crystal; space group; method; result
ScHf2Al9; P4/mmm; r2SCAN; "Hf quadrupolar coupling constant C_Q (absolute value) 156 MHz; frequency of the uppermost Hf NQR line 33.4 MHz"
HSSeTa; R3m, rhombohedral; r2SCAN+rVV10; "H quadrupolar coupling constant C_Q (absolute value) 0.060 MHz; frequency of the uppermost H NQR line 0.045 MHz; electric field gradient V_zz at Se -2.18 ×10²¹ V/m²; Se-site field-gradient asymmetry parameter 0.00; electric field gradient V_zz at S -1.97 ×10²¹ V/m²; S-site field-gradient asymmetry parameter 0.00"
intermetallic La2ZnGa; P4/mmm, tetragonal; r2SCAN; "Zn quadrupolar coupling constant C_Q (absolute value) 3.47 MHz; frequency of the uppermost Zn NQR line 1.04 MHz; electric field gradient V_zz at Ga -3.78 ×10²¹ V/m²; Ga-site field-gradient asymmetry parameter 0.00; Ga quadrupolar coupling constant C_Q (absolute value) 15.6 MHz; frequency of the uppermost Ga NQR line 7.80 MHz"
Ag3F3O3Ru; R3, rhombohedral; r2SCAN; "O quadrupolar coupling constant C_Q (absolute value) 3.59 MHz; frequency of the uppermost O NQR line 0.966 MHz; electric field gradient V_zz at F 9.12 ×10²¹ V/m²; F-site field-gradient asymmetry parameter 0.45"
PbCdInBr5 (lead cadmium indium bromide); C2/c, monoclinic; r2SCAN+rVV10; "In quadrupolar coupling constant C_Q (absolute value) 126 MHz; frequency of the uppermost In NQR line 20.8 MHz"
Sc2AsSe; R-3m; r2SCAN; "As quadrupolar coupling constant C_Q (absolute value) 2.83 MHz; frequency of the uppermost As NQR line 1.41 MHz; electric field gradient V_zz at Se -0.04 ×10²¹ V/m²; Se-site field-gradient asymmetry parameter 0.00"
Ba3Al2MoO8 (barium aluminum molybdenum oxide); P-3m1, trigonal; r2SCAN+U; "Mo quadrupolar coupling constant C_Q (absolute value) 8.12 MHz; frequency of the uppermost Mo NQR line 2.43 MHz"
Sc2AuAl3; R-3m; r2SCAN; "Al quadrupolar coupling constant C_Q (absolute value) 2.98 MHz; frequency of the uppermost Al NQR line 0.893 MHz"
intermetallic CrMn2Pd9; P4/mmm, tetragonal; r2SCAN; "Mn quadrupolar coupling constant C_Q (absolute value) 0.480 MHz; frequency of the uppermost Mn NQR line 0.144 MHz"
KBaYBr6 (potassium barium yttrium bromide); P-31c, trigonal; r2SCAN+rVV10; "Br quadrupolar coupling constant C_Q (absolute value) 59.7 MHz; frequency of the uppermost Br NQR line 34.1 MHz"
TcOCl2; Immm; r2SCAN+rVV10; "Cl quadrupolar coupling constant C_Q (absolute value) 32.5 MHz; frequency of the uppermost Cl NQR line 16.3 MHz"
intermetallic Y4NiAl; F-43m, cubic; r2SCAN; "Al quadrupolar coupling constant C_Q (absolute value) 4.14 MHz; frequency of the uppermost Al NQR line 1.24 MHz"